Calculated properties

Compound	Space group	Method	Theoretical minimum direct band gap [eV]	Theoretical E_gap with SO coupling [eV]	Theoretical direct gap E_g,dir with spin-orbit coupling included [eV]
AgAuF₄	C2/c	hybrid DFT (HSE06)	3.18	3.24	3.24